DFT results

With HSE06, we obtain for the oxygen vacancy with an added hydrogen atom near the interface of Al₂O₃ deposited on GaN(0001) (amorphous Al₂O₃ on GaN(0001) (Ga face), interface no. 1, 1.1 Å from the interface into the Al₂O₃) (remark: one site in one model; includes a wider rearrangement of the stack; a lower structure may be missing; the passivant doesn't stay bonded at the defect; not checked against measurements) an EB for H relative to H_i 5.1 Å into a-Al₂O₃ (EF at GaN VBM, EB > 0 bound) of -1.39 eV.